Relaxed structures from a DFT study of interstitial H near the interface of Si2N2O on Si(001)

They can include metastable forms and reference structures, such as a clean host or a free molecule. Learned potentials proposed many of the starting structures, and made any amorphous part.

A periodic cell (H17N100O50Si322, charge +1), relaxed in HSE06:
489
Lattice="11.5491 11.5491 0 -11.5491 11.5491 0 -0.0578 0.2343 28.0609" pbc="T T T"
O -4.205 7.485 0.096
O 7.343 7.486 0.095
N -0.223 0.223 0.167
N -0.223 11.773 0.166
N -8.044 14.867 0.372
N 3.504 14.869 0.372
Si -2.045 3.906 0.725
Si -5.005 11.494 0.672
Si 6.544 11.494 0.672
Si -2.046 15.459 0.725
Si -5.666 7.629 0.858
Si 5.883 7.628 0.857
Si 1.361 7.756 0.907
Si -10.17 11.875 0.891
Si 1.379 11.877 0.89
Si -6.448 15.235 0.937
Si 5.099 15.237 0.939
Si 1.361 19.307 0.908
Si -1.075 7.8 1.01
Si -1.846 11.648 0.976
Si 9.703 11.647 0.978
Si -1.074 19.352 1.012
Si 2.08 4.012 1.141
Si 2.08 15.565 1.141
Si -9.655 9.801 2.04
Si 1.895 9.8 2.035
Si -1.928 5.861 2.089
Si -5.59 9.646 2.091
Si 5.962 9.645 2.091
Si -5.733 13.351 2.121
Si 5.815 13.352 2.121
Si -1.926 17.413 2.094
Si 5.591 5.705 2.185
Si 5.581 17.256 2.187
Si -2.018 2.056 2.253
Si -1.794 9.677 2.252
Si -2.019 13.607 2.25
Si -1.792 21.226 2.256
Si 1.674 2.077 2.412
Si 1.922 5.972 2.364
Si 1.674 13.629 2.41
Si 1.921 17.524 2.368
Si -3.912 5.801 3.442
Si -7.652 9.754 3.374
Si 3.899 9.755 3.37
Si -7.742 13.454 3.485
Si 3.805 13.46 3.485
Si -3.907 17.36 3.452
Si -0.074 5.762 3.595
Si -3.766 9.614 3.564
Si 7.783 9.614 3.567
Si 0.093 9.74 3.61
Si -3.919 13.538 3.594
Si 7.629 13.533 3.594
Si -0.073 17.321 3.603
Si 0.092 21.292 3.618
Si -0.187 2.034 3.743
Si 3.83 5.917 3.682
Si -0.188 13.591 3.739
Si 3.825 17.477 3.691
Si -3.88 3.93 4.896
Si -3.883 7.693 4.896
Si -0.017 7.755 4.903
Si -7.686 7.896 4.914
Si 3.88 7.886 4.896
Si -7.722 11.586 4.886
Si -3.855 11.578 4.906
Si 3.832 11.589 4.882
Si 7.698 11.575 4.91
Si -7.713 15.42 4.862
Si 3.835 15.426 4.864
Si -3.878 15.484 4.899
Si -3.867 19.252 4.914
Si -0.017 19.311 4.918
Si -0.036 0.069 5.014
Si -0.071 3.938 5.049
Si -0.036 11.62 5
Si -0.071 15.491 5.051
Si 1.935 7.748 6.238
Si -5.806 15.483 6.247
Si 5.742 15.483 6.247
Si -2.009 3.922 6.331
Si 1.933 3.878 6.263
Si -1.958 7.716 6.268
Si -5.784 7.8 6.299
Si 5.768 7.8 6.3
Si -9.623 11.612 6.295
Si -5.793 11.609 6.255
Si -1.967 11.6 6.32
Si 1.922 11.624 6.282
Si 5.757 11.609 6.255
Si 9.578 11.588 6.332
Si 1.931 15.444 6.267
Si -2.006 15.488 6.335
Si -1.946 19.296 6.296
Si 1.922 19.332 6.271
Si 1.946 5.806 7.605
Si 5.736 5.839 7.635
Si -2.037 9.658 7.632
Si 1.958 9.676 7.6
Si 1.943 13.545 7.647
Si -5.793 13.557 7.607
Si 5.765 13.558 7.607
Si 1.94 17.374 7.612
Si 5.732 17.388 7.635
Si -1.971 5.823 7.684
Si -5.792 9.723 7.663
Si 5.763 9.724 7.663
Si 9.575 9.672 7.685
Si -9.626 13.535 7.651
Si -1.987 13.544 7.661
Si 9.58 13.535 7.665
Si -1.965 17.389 7.692
Si 1.896 21.243 7.656
Si -0.022 9.369 8.794
Si -0.019 1.977 8.991
Si 0.009 5.729 8.96
Si -3.904 5.825 9.025
Si 3.825 5.81 9.011
Si -7.724 9.715 9.02
Si 3.836 9.711 9.032
Si -7.704 13.57 8.994
Si -3.902 13.564 9.016
Si -0.018 13.617 8.955
Si 3.857 13.582 8.997
Si 7.658 13.552 9.013
Si -3.901 17.385 9.027
Si 0.01 17.364 8.979
Si 3.822 17.369 9.014
Si -0.022 21.236 9.019
Si -3.905 9.714 9.067
Si 7.658 9.721 9.055
H 0.064 10.528 9.889
Si 0.004 7.612 10.337
Si 3.832 7.746 10.33
Si 0.005 19.277 10.326
Si 3.823 19.306 10.332
Si -0.007 3.86 10.403
Si -3.913 7.754 10.358
Si 7.644 7.766 10.359
Si -11.568 11.631 10.366
Si -7.716 11.675 10.366
Si -3.902 11.676 10.403
Si 3.845 11.686 10.364
Si 7.661 11.667 10.408
Si 7.66 15.447 10.414
Si -7.733 15.45 10.417
Si -3.892 15.458 10.417
Si -0.006 15.48 10.415
Si 3.819 15.461 10.421
Si -0.019 11.968 10.587
Si -1.946 7.725 11.633
Si -1.936 19.282 11.637
Si -5.834 7.728 11.71
Si 5.723 7.728 11.71
Si 1.927 7.759 11.689
Si -9.638 11.715 11.723
Si 9.614 11.655 11.728
Si 1.918 19.315 11.695
Si -1.94 3.889 11.763
Si 1.895 3.896 11.816
Si -5.829 11.68 11.777
Si -1.997 11.684 11.791
Si 5.732 11.68 11.777
Si 1.977 11.759 11.797
Si -5.819 15.434 11.794
Si 5.735 15.434 11.794
Si -1.946 15.454 11.77
Si 1.901 15.462 11.824
Si -1.924 21.207 12.949
Si -1.912 9.65 12.953
Si -9.642 9.746 12.955
Si -5.854 9.679 12.988
Si 1.895 9.743 12.957
Si 5.695 9.679 12.989
Si -1.974 5.858 13.06
Si 1.919 5.872 13.116
Si -5.806 17.369 13.115
Si -1.976 17.42 13.065
Si 1.922 17.434 13.121
Si 5.745 17.37 13.115
Si -1.894 1.981 13.18
Si -1.909 13.569 13.218
Si -9.662 13.545 13.264
Si -5.834 13.564 13.257
Si 1.908 13.591 13.312
Si 5.721 13.564 13.259
Si -3.881 9.547 14.202
Si 7.668 9.547 14.205
Si -7.776 9.7 14.34
Si 3.772 9.7 14.337
Si 0.001 9.832 14.291
Si 0.001 21.38 14.28
Si -0.056 5.996 14.39
Si -0.057 17.549 14.393
Si -3.875 5.782 14.465
Si 3.849 5.805 14.508
Si -3.836 13.503 14.549
Si 7.733 13.491 14.527
Si -3.878 17.335 14.468
Si 3.853 17.357 14.512
Si -0.034 2.041 14.692
Si -7.763 13.534 14.709
Si 3.809 13.549 14.737
Si -0.034 13.601 14.712
Si -3.89 11.369 15.593
Si 7.658 11.37 15.593
Si -3.947 7.756 15.729
Si 3.774 7.808 15.721
Si -0.021 8 15.67
Si -3.949 19.306 15.732
Si 3.775 19.359 15.723
Si -0.021 19.555 15.67
Si 0 4.193 15.849
Si -3.735 3.896 15.898
Si -7.752 11.44 15.911
Si 3.797 11.44 15.913
Si -3.743 15.457 15.91
Si 0 15.753 15.859
Si -0.109 23.045 15.944
Si -0.109 11.499 15.952
Si 3.804 4.005 16.082
Si 3.815 15.568 16.097
Si -1.995 8.231 16.909
Si -5.704 10.689 16.896
Si 5.846 10.69 16.897
Si -1.995 19.78 16.91
Si 1.853 7.867 17.087
Si -5.895 8.177 17.058
Si 5.653 8.177 17.059
Si 1.852 19.419 17.087
Si -2.185 11.125 17.166
Si 9.367 11.125 17.164
Si -5.66 15.22 17.234
Si 5.9 15.222 17.235
Si -1.822 4.434 17.309
Si 1.798 4.644 17.326
Si -9.72 11.104 17.265
Si 1.832 11.104 17.268
Si -1.824 15.985 17.317
Si 1.802 16.198 17.333
N 1.686 6.304 18.026
N 1.906 9.446 17.982
N -2.447 9.597 18.043
N 9.101 9.598 18.044
O -2.263 12.557 18.004
O 9.287 12.555 18.005
N 1.687 17.857 18.029
N 1.906 20.996 17.982
H -1.5 3.361 18.27
N -5.464 13.744 18.26
N 6.088 13.745 18.261
H -1.498 14.911 18.275
O -6.22 7.255 18.417
O 5.323 7.256 18.416
O 1.496 3.497 18.479
Si -1.778 6.592 18.46
O 1.499 15.047 18.481
Si -1.779 18.143 18.464
N -9.609 12.207 18.608
N 1.94 12.208 18.609
N -5.245 16.238 18.626
N 6.313 16.239 18.628
Si -5.392 12.047 18.727
Si 6.157 12.048 18.729
N -3.286 7.167 19.082
N -3.288 18.717 19.085
Si 1.732 2.207 19.421
Si 5.499 5.975 19.422
Si 1.733 13.757 19.423
Si 5.504 17.524 19.422
Si -3.245 8.859 19.474
Si 8.303 8.861 19.474
Si -2.7 13.009 19.487
Si 8.851 13.007 19.488
Si -4.908 14.809 19.507
Si 6.645 14.809 19.509
N -0.527 7.044 19.639
N -6.688 11.215 19.601
N 4.861 11.215 19.603
N -0.527 18.595 19.641
Si 1.117 6.554 19.682
Si 1.661 9.452 19.689
Si -8.229 11.892 19.713
Si 3.32 11.892 19.715
Si 1.117 18.107 19.684
Si 1.661 21.003 19.689
H -3.647 6.687 19.9
O -4.728 9.397 19.924
O 6.82 9.397 19.926
N -4.052 12.032 19.874
N 7.497 12.032 19.875
H -3.649 18.238 19.903
N 4.107 5.132 19.994
O 0.086 9.649 20.033
N -8.176 13.601 19.965
N 3.374 13.601 19.967
N -3.305 14.567 19.963
N 8.247 14.565 19.965
N 4.111 16.681 19.994
O 0.086 21.201 20.034
N 2.11 7.906 20.337
N 2.11 19.457 20.338
O -1.425 12.722 20.441
O 10.125 12.718 20.443
N -9.018 10.625 20.61
N 2.53 10.623 20.609
Si -0.701 8.398 20.718
Si -6.03 10.017 20.75
Si -7.431 14.964 20.661
Si 4.121 14.964 20.661
Si -0.701 19.95 20.719
N 1.343 5.31 20.78
O -5.282 6.477 20.825
Si 5.519 10.017 20.751
O -5.84 14.668 20.842
O 5.711 14.668 20.843
N 1.345 16.861 20.78
O -5.285 18.026 20.824
N 0.809 2.49 20.933
N -2.317 8.798 20.935
N 0.809 14.041 20.933
N -2.317 20.349 20.935
Si 2.999 5.473 21.24
Si 3.001 17.023 21.239
N -6.816 8.595 21.431
N 4.732 8.595 21.432
Si -0.701 2.066 21.589
Si -4.054 11.888 21.591
Si 7.495 11.889 21.592
Si -0.702 13.617 21.588
Si -3.11 3.261 21.679
Si -3.112 14.812 21.678
O -1.501 3.492 21.782
Si 1.342 3.898 21.787
Si 3.081 8.132 21.803
O -1.503 15.043 21.78
Si 1.344 15.45 21.787
Si 3.082 19.682 21.803
N 3.059 3.88 21.876
N 3.06 15.43 21.875
N -5.521 11.142 21.989
N 6.027 11.142 21.99
H -3.851 4.434 22.123
Si -5.641 7.452 22.104
Si 5.907 7.452 22.104
H -3.853 15.984 22.123
O -0.035 8.177 22.185
O -0.035 19.729 22.186
Si -9.125 10.776 22.285
Si 2.424 10.775 22.285
N -2.838 10.979 22.338
N 8.711 10.979 22.34
N 3.068 6.583 22.509
Si -2.864 9.295 22.477
Si 8.685 9.295 22.477
N -3.505 13.318 22.483
N 8.044 13.318 22.485
N 3.069 18.133 22.509
N -4.379 8.477 22.737
N 7.169 8.476 22.737
O -7.933 11.72 22.737
O 3.615 11.72 22.735
O -10.467 11.433 22.839
O 1.082 11.434 22.839
N -8.963 9.253 22.986
N 2.584 9.253 22.986
N -0.794 1.42 23.209
Si -6.414 11.874 23.226
Si 5.134 11.874 23.226
N -0.794 12.971 23.207
N 0.801 4.259 23.434
Si -2.407 12.267 23.403
Si 9.142 12.266 23.405
N -6.383 13.584 23.392
N 5.166 13.584 23.392
H -5.508 14.088 23.411
H 6.041 14.087 23.412
N 0.801 15.809 23.434
N -6.165 6.391 23.468
N 5.383 6.391 23.467
H -4.764 8.82 23.616
H 6.785 8.817 23.617
Si -0.458 8.068 23.746
Si -0.458 19.619 23.747
Si 0.814 1.089 23.888
O -3.604 6.053 23.872
N -1.817 9.128 23.91
Si 0.814 12.64 23.887
O -3.604 17.603 23.871
N -1.818 20.677 23.911
Si 3.776 5.976 23.987
N -1.024 6.496 23.954
N -9.354 13.684 23.962
N 2.195 13.685 23.962
Si 3.776 17.526 23.987
N -1.023 18.046 23.953
Si -7.683 14.158 24.302
Si 3.866 14.159 24.302
N 3.491 4.32 24.441
Si -0.238 5.096 24.423
N 3.491 15.87 24.441
Si -0.237 16.646 24.423
Si -5.023 5.979 24.62
Si 2.182 9.35 24.641
Si -5.023 17.527 24.619
Si 2.184 20.899 24.641
Si 1.886 3.69 24.676
Si 1.886 15.24 24.676
Si -2.346 5.939 24.835
N 0.871 8.205 24.843
N -6.137 11.358 24.822
N 5.41 11.359 24.823
Si -2.346 17.489 24.834
N 0.872 19.756 24.844
H -9.795 10.685 24.938
H 1.75 10.683 24.938
N -3.018 11.577 24.904
N 8.529 11.577 24.906
N -1.678 4.354 25.028
N -1.677 15.903 25.028
H -6.354 10.421 25.133
H 5.197 10.421 25.133
Si -2.339 10.042 25.275
Si 9.208 10.042 25.276
O -5.001 16.038 25.256
O 6.547 16.04 25.258
N 3.205 6.794 25.401
O -10.987 12.262 25.448
O 0.562 12.264 25.447
N 3.204 18.344 25.402
O -8.112 9.302 25.744
O 3.436 9.302 25.744
O -5.114 7.137 25.767
O 6.435 7.135 25.766
N 0.689 5.511 25.862
Si 1.51 6.976 25.867
N 0.689 17.062 25.862
Si 1.51 18.526 25.868
N -7.423 13.628 25.97
N 4.125 13.629 25.97
O -3.458 9.197 26.111
O 8.088 9.196 26.11
Si -6.127 12.533 26.067
Si 5.421 12.533 26.068
N -4.681 13.51 26.144
N 6.867 13.51 26.145
O -2.644 6.685 26.248
O -2.644 18.234 26.247
N 1.637 3.233 26.342
O -1.136 10.494 26.28
N -1.753 13.291 26.333
N 9.796 13.29 26.333
N 1.637 14.784 26.341
O -1.137 22.042 26.281
Si -3.289 12.534 26.369
Si 8.26 12.534 26.37
Si -1.785 3.434 26.455
Si -0.573 12.027 26.539
Si 10.976 12.026 26.541
Si -1.785 14.985 26.455
Si -3.851 7.716 26.601
Si 3.538 7.947 26.649
Si -4.667 15.174 26.61
Si 6.881 15.174 26.612
Si -3.851 19.265 26.601
Si 3.538 19.497 26.649
Si -8.606 13.976 27.149
Si 2.942 13.978 27.148
Si 0.802 4.412 27.257
Si 0.802 15.963 27.256
N -3.172 3.879 27.378
N 1.978 7.661 27.39
N -3.172 15.43 27.378
N 1.979 19.211 27.391
O -6.098 11.676 27.463
O 5.45 11.676 27.463
O -5.755 15.764 27.606
O 5.795 15.766 27.61
N -0.756 3.986 27.702
O -6.851 8.016 27.736
O 4.697 8.015 27.737
H -1.538 8.168 27.66
N -0.757 15.537 27.702
H -1.538 19.716 27.662
O -9.144 12.559 27.795
O 2.405 12.56 27.795
N -3.407 11.842 28.006
N 8.142 11.842 28.007

A periodic cell (H17N100O50Si322, net moment 1 μB), relaxed in HSE06:
489
Lattice="11.5491 11.5491 0 -11.5491 11.5491 0 -0.0578 0.2343 28.0609" pbc="T T T"
O -4.207 7.484 0.095
O 7.344 7.487 0.094
N -0.223 11.771 0.167
N 11.326 11.771 0.167
N -8.043 14.865 0.371
N 3.5 14.865 0.369
Si -2.045 3.904 0.727
Si -5.006 11.491 0.674
Si 6.542 11.492 0.674
Si -2.046 15.455 0.728
Si -5.668 7.627 0.859
Si 5.883 7.626 0.859
Si 1.36 7.753 0.909
Si -10.17 11.873 0.892
Si 1.379 11.872 0.892
Si -6.445 15.23 0.934
Si 5.095 15.232 0.937
Si 1.36 19.304 0.911
Si -1.076 7.797 1.012
Si -1.846 11.645 0.98
Si 9.702 11.645 0.98
Si -1.075 19.349 1.015
Si 2.081 4.009 1.142
Si 2.078 15.56 1.143
Si -9.656 9.799 2.041
Si 1.894 9.797 2.038
Si -1.928 5.856 2.09
Si -5.589 9.643 2.092
Si 5.96 9.643 2.092
Si -5.731 13.348 2.122
Si 5.813 13.35 2.122
Si -1.925 17.409 2.097
Si 5.597 5.697 2.179
Si 5.576 17.249 2.182
Si -2.019 2.054 2.255
Si -1.794 9.673 2.255
Si -2.018 13.604 2.254
Si -1.793 21.224 2.258
Si 1.675 2.075 2.413
Si 1.922 5.968 2.365
Si 1.673 13.625 2.413
Si 1.92 17.52 2.369
Si -3.92 5.792 3.431
Si -7.651 9.752 3.375
Si 3.898 9.751 3.372
Si -7.741 13.452 3.487
Si 3.804 13.456 3.489
Si -3.906 17.356 3.454
Si -0.074 5.763 3.597
Si -3.767 9.607 3.567
Si 7.781 9.612 3.568
Si 0.092 9.736 3.614
Si -3.918 13.533 3.597
Si 7.627 13.53 3.595
Si -0.073 17.317 3.606
Si 0.092 21.291 3.619
Si -0.187 2.033 3.745
Si 3.838 5.909 3.673
Si -0.187 13.585 3.746
Si 3.825 17.473 3.692
Si -3.881 3.929 4.896
Si -3.886 7.675 4.885
Si -0.016 7.752 4.909
Si -7.685 7.894 4.914
Si 3.883 7.874 4.886
Si -7.72 11.584 4.887
Si -3.85 11.573 4.91
Si 3.824 11.585 4.887
Si 7.695 11.573 4.911
Si -7.712 15.418 4.864
Si 3.831 15.424 4.869
Si -3.875 15.481 4.904
Si -3.869 19.25 4.915
Si -0.017 19.309 4.92
Si -0.036 0.068 5.015
Si -0.037 11.615 5.009
Si -0.071 3.938 5.051
Si -0.07 15.488 5.056
Si 1.945 7.748 6.232
Si -5.806 15.481 6.249
Si 5.741 15.482 6.249
Si -2.01 3.924 6.333
Si 1.933 3.881 6.267
Si -1.967 7.71 6.259
Si -5.782 7.796 6.295
Si 5.766 7.799 6.298
Si -9.622 11.612 6.295
Si -5.79 11.605 6.256
Si -1.968 11.591 6.331
Si 1.919 11.616 6.295
Si 5.753 11.606 6.256
Si 9.575 11.587 6.332
Si 1.93 15.439 6.275
Si -2.004 15.481 6.343
Si -1.948 19.295 6.297
Si 1.923 19.331 6.271
Si 1.941 5.811 7.606
Si 5.735 5.839 7.635
Si -2.033 9.63 7.615
Si 1.943 9.654 7.592
Si -5.788 13.555 7.61
Si 5.76 13.556 7.61
Si 1.938 17.376 7.615
Si 5.733 17.387 7.635
Si -1.966 5.826 7.686
Si -5.789 9.719 7.662
Si 5.755 9.722 7.666
Si 9.573 9.671 7.686
Si -9.625 13.535 7.651
Si -1.972 13.538 7.671
Si 1.929 13.541 7.656
Si 9.579 13.534 7.664
Si -1.963 17.39 7.693
Si 1.897 21.243 7.657
Si -0.035 9.32 8.749
Si -0.019 1.972 8.989
Si 0.009 5.729 8.972
Si -3.902 5.827 9.023
Si 3.822 5.813 9.01
Si -7.721 9.715 9.018
Si 3.821 9.716 9.026
Si -7.701 13.57 8.993
Si -3.894 13.56 9.017
Si -0.017 13.638 8.986
Si 3.85 13.579 8.998
Si 7.656 13.553 9.013
Si -3.901 17.385 9.028
Si 0.01 17.383 8.984
Si 3.822 17.369 9.015
Si -0.022 21.242 9.019
Si -3.894 9.717 9.057
Si 7.653 9.721 9.054
H 0.015 10.621 9.758
Si 0.003 7.617 10.32
Si 3.825 7.752 10.327
Si 0.005 19.291 10.327
Si 3.825 19.307 10.332
Si -0.007 3.852 10.398
Si -3.907 7.759 10.354
Si 7.642 7.767 10.36
Si -11.567 11.632 10.364
Si -7.711 11.676 10.366
Si -3.887 11.672 10.405
Si 3.836 11.684 10.368
Si 7.658 11.668 10.409
Si 7.66 15.449 10.413
Si -7.733 15.452 10.416
Si -3.889 15.457 10.418
Si -0.005 15.5 10.409
Si 3.816 15.461 10.422
Si -0.008 12.005 10.617
Si -1.938 7.732 11.627
Si -1.937 19.285 11.637
Si -5.829 7.731 11.707
Si 5.717 7.732 11.707
Si 1.917 7.767 11.683
Si -9.636 11.716 11.721
Si 9.613 11.657 11.726
Si 1.919 19.317 11.695
Si -1.938 3.89 11.761
Si 1.893 3.897 11.813
Si -5.82 11.682 11.773
Si -1.982 11.701 11.793
Si 5.727 11.684 11.776
Si 1.97 11.776 11.801
Si -5.818 15.436 11.792
Si 5.734 15.435 11.794
Si -1.941 15.454 11.77
Si 1.897 15.461 11.824
Si -1.913 9.66 12.943
Si 1.899 9.753 12.949
Si -1.925 21.21 12.949
Si -9.64 9.749 12.955
Si -5.85 9.682 12.986
Si 5.692 9.683 12.988
Si -1.973 5.863 13.053
Si 1.918 5.878 13.108
Si -5.807 17.373 13.112
Si -1.977 17.42 13.062
Si 1.924 17.434 13.119
Si 5.746 17.373 13.113
Si -1.895 1.983 13.178
Si -1.915 13.568 13.219
Si -9.661 13.547 13.262
Si -5.831 13.566 13.257
Si 1.917 13.59 13.314
Si 5.719 13.568 13.261
Si -3.875 9.553 14.199
Si 7.666 9.552 14.204
Si -7.773 9.704 14.339
Si 3.768 9.706 14.337
Si 0.002 9.836 14.282
Si 0.001 21.381 14.278
Si -0.056 5.999 14.384
Si -0.056 17.549 14.391
Si -3.872 5.786 14.462
Si 3.847 5.809 14.505
Si 7.732 13.494 14.526
Si -3.879 17.34 14.466
Si 3.855 17.362 14.511
Si -3.836 13.514 14.555
Si -0.034 2.044 14.688
Si -7.762 13.537 14.707
Si -0.032 13.602 14.706
Si 3.811 13.562 14.745
Si -3.891 11.376 15.592
Si 7.656 11.374 15.594
Si -3.945 7.76 15.726
Si 3.773 7.812 15.719
Si 7.599 7.761 15.73
Si -0.02 8.005 15.664
Si 3.777 19.363 15.722
Si -0.021 19.555 15.668
Si 0 4.196 15.845
Si -3.735 3.9 15.895
Si -7.75 11.444 15.911
Si 3.798 11.447 15.913
Si -0.108 11.502 15.947
Si -3.747 15.465 15.912
Si 0.001 15.751 15.857
Si -0.108 23.047 15.942
Si 3.804 4.008 16.08
Si 3.822 15.577 16.102
Si -1.993 8.235 16.905
Si -5.701 10.691 16.895
Si 5.844 10.692 16.897
Si -1.995 19.783 16.907
Si 1.852 7.87 17.083
Si -5.893 8.179 17.057
Si 5.651 8.18 17.058
Si 1.853 19.421 17.084
Si -2.183 11.129 17.163
Si 9.366 11.127 17.162
Si -5.661 15.226 17.234
Si 5.902 15.228 17.235
Si -1.821 4.436 17.305
Si 1.798 4.645 17.323
Si -9.718 11.107 17.262
Si 1.831 11.107 17.264
Si -1.823 15.989 17.314
Si 1.804 16.2 17.33
N 1.686 6.305 18.025
N 1.906 9.448 17.982
N -2.446 9.6 18.044
N 9.101 9.6 18.045
O -2.262 12.559 18.005
O 9.289 12.556 18.006
N 1.688 17.859 18.029
N 1.907 20.999 17.983
H -1.501 3.366 18.27
N -5.464 13.748 18.262
N 6.089 13.749 18.263
H -1.504 14.917 18.278
O -6.219 7.257 18.418
O 5.323 7.26 18.419
O 1.496 3.499 18.479
Si -1.778 6.595 18.456
O 1.502 15.05 18.483
Si -1.779 18.145 18.461
N -9.609 12.209 18.608
N 1.94 12.209 18.611
N -5.246 16.241 18.631
N 6.319 16.242 18.631
Si -5.392 12.05 18.725
Si 6.157 12.051 18.727
N -3.285 7.169 19.083
N -3.287 18.718 19.086
Si 1.732 2.209 19.42
Si 5.499 5.979 19.422
Si 1.734 13.759 19.422
Si 5.507 17.526 19.421
Si -3.244 8.861 19.471
Si 8.304 8.862 19.472
Si -2.701 13.012 19.487
Si 8.851 13.008 19.488
Si -4.909 14.811 19.509
Si 6.647 14.811 19.51
N -0.527 7.046 19.637
N -6.687 11.217 19.602
N 4.861 11.218 19.604
N -0.526 18.597 19.641
Si 1.117 6.556 19.679
Si 1.662 9.453 19.687
Si -8.229 11.894 19.712
Si 3.319 11.893 19.715
Si 1.117 18.109 19.681
Si 1.662 21.005 19.687
H -3.642 6.688 19.902
O -4.727 9.399 19.927
O 6.821 9.398 19.928
N -4.053 12.035 19.875
N 7.496 12.033 19.876
H -3.646 18.239 19.904
N 4.107 5.135 19.996
O 0.088 9.651 20.037
N -8.176 13.603 19.966
N 3.374 13.602 19.968
N -3.307 14.569 19.966
N 8.248 14.565 19.967
N 4.113 16.682 19.994
O 0.087 21.203 20.036
N 2.111 7.907 20.337
N 2.111 19.459 20.338
O -1.426 12.724 20.443
O 10.124 12.718 20.445
N -9.018 10.626 20.61
N 2.531 10.624 20.61
Si -0.7 8.398 20.718
Si -6.03 10.019 20.748
Si 5.519 10.019 20.75
Si -7.431 14.966 20.66
Si 4.122 14.965 20.66
Si -0.7 19.951 20.718
N 1.341 5.313 20.781
O -5.281 6.48 20.827
O 6.264 6.48 20.826
O -5.841 14.67 20.845
O 5.712 14.67 20.845
N 1.345 16.863 20.78
N 0.808 2.491 20.932
N -2.316 8.799 20.935
N 0.809 14.043 20.933
N -2.316 20.35 20.935
Si 2.997 5.475 21.24
Si 3.002 17.025 21.237
N -6.816 8.598 21.432
N 4.731 8.598 21.434
Si -0.701 2.066 21.589
Si -4.053 11.89 21.59
Si 7.495 11.89 21.592
Si -0.702 13.619 21.588
Si -3.11 3.261 21.68
Si -3.114 14.812 21.68
O -1.501 3.492 21.785
Si 1.341 3.9 21.786
Si 3.081 8.134 21.802
O -1.504 15.044 21.783
Si 1.344 15.452 21.786
Si 3.082 19.684 21.802
N 3.058 3.882 21.875
N 3.061 15.432 21.874
N -5.521 11.142 21.989
N 6.028 11.143 21.991
H -3.85 4.434 22.125
Si -5.641 7.454 22.105
Si 5.906 7.454 22.105
H -3.854 15.983 22.127
O -0.036 8.175 22.185
O -0.035 19.729 22.186
Si -9.124 10.777 22.284
Si 2.423 10.775 22.285
N -2.837 10.979 22.338
N 8.71 10.98 22.34
N 3.068 6.585 22.51
Si -2.863 9.296 22.476
Si 8.685 9.296 22.477
N -3.506 13.319 22.486
N 8.043 13.319 22.487
N 3.07 18.134 22.508
N -4.379 8.477 22.739
N 7.17 8.477 22.738
O -7.933 11.72 22.737
O 3.615 11.718 22.739
O -10.466 11.435 22.839
O 1.082 11.434 22.839
N -8.964 9.254 22.986
N 2.583 9.252 22.986
N -0.794 1.42 23.209
Si -6.414 11.874 23.226
Si 5.134 11.874 23.227
N -0.794 12.971 23.208
N 0.801 4.259 23.434
Si -2.407 12.266 23.404
Si 9.141 12.266 23.406
N -6.384 13.584 23.392
N 5.165 13.584 23.392
H -5.509 14.087 23.415
H 6.039 14.088 23.41
N 0.802 15.81 23.433
N -6.165 6.392 23.468
N 5.383 6.392 23.468
H -4.761 8.817 23.62
H 6.787 8.818 23.619
Si -0.459 8.067 23.745
Si -0.459 19.618 23.746
Si 0.814 1.09 23.889
O -3.604 6.052 23.871
N -1.816 9.128 23.909
Si 0.813 12.64 23.887
O -3.603 17.605 23.87
N -1.817 20.677 23.91
Si 3.776 5.976 23.987
N -1.025 6.494 23.954
N -9.355 13.684 23.962
N 2.194 13.685 23.96
Si 3.776 17.526 23.987
N -1.024 18.045 23.953
Si -7.684 14.157 24.303
Si 3.865 14.158 24.303
N 3.491 4.319 24.441
Si -0.238 5.095 24.424
N 3.491 15.87 24.441
Si -0.237 16.645 24.423
Si -5.023 5.978 24.62
Si 2.181 9.348 24.642
Si -5.022 17.527 24.618
Si 2.182 20.898 24.641
Si 1.886 3.691 24.677
Si 1.885 15.24 24.676
Si -2.347 5.936 24.835
N 0.871 8.203 24.843
N -6.137 11.357 24.821
N 5.41 11.358 24.823
Si -2.346 17.488 24.834
N 0.871 19.754 24.843
H -9.8 10.682 24.938
H 1.748 10.681 24.939
N -3.018 11.575 24.904
N 8.528 11.575 24.905
N -1.678 4.352 25.027
N -1.677 15.903 25.027
H -6.352 10.42 25.131
H 5.194 10.421 25.134
Si -2.339 10.04 25.275
Si 9.209 10.041 25.276
O -4.997 16.036 25.251
O 6.547 16.038 25.257
N 3.205 6.794 25.401
O -10.988 12.262 25.448
O 0.562 12.263 25.446
N 3.204 18.345 25.401
O -8.114 9.302 25.743
O 3.435 9.3 25.744
O -5.113 7.136 25.766
O 6.436 7.132 25.767
N 0.69 5.508 25.862
Si 1.51 6.974 25.868
N 0.69 17.06 25.861
Si 1.51 18.525 25.869
N -7.424 13.625 25.969
N 4.123 13.626 25.97
O -3.457 9.194 26.109
O 8.088 9.194 26.107
Si -6.127 12.532 26.067
Si 5.42 12.532 26.069
N -4.68 13.508 26.14
N 6.867 13.509 26.143
O -2.645 6.682 26.247
O -2.643 18.233 26.246
N 1.637 3.232 26.341
O -1.134 10.492 26.278
N -1.753 13.29 26.33
N 9.794 13.289 26.33
N 1.634 14.782 26.339
O -1.136 22.041 26.279
Si -3.288 12.532 26.37
Si 8.259 12.533 26.372
Si -1.786 3.433 26.455
Si -0.572 12.026 26.541
Si 10.976 12.026 26.542
Si -1.785 14.983 26.455
Si -3.85 7.714 26.603
Si -4.666 15.171 26.607
Si 6.881 15.172 26.612
Si -3.85 19.263 26.602
Si 3.537 19.497 26.65
Si 3.537 7.946 26.65
Si 2.939 13.974 27.149
Si -8.607 13.974 27.15
Si 0.803 4.409 27.259
Si 0.802 15.96 27.258
N -3.173 3.878 27.377
N 1.978 7.659 27.39
N -3.173 15.428 27.377
N 1.978 19.21 27.39
O -6.097 11.675 27.462
O 5.45 11.674 27.463
O -5.76 15.757 27.596
O 5.791 15.761 27.606
N -0.757 3.984 27.7
O -6.85 8.018 27.733
O 4.699 8.014 27.735
H -1.538 8.164 27.661
N -0.758 15.536 27.701
H -1.54 19.714 27.665
O -9.145 12.556 27.793
O 2.402 12.556 27.792
N -3.407 11.841 28.005
N 8.141 11.841 28.007
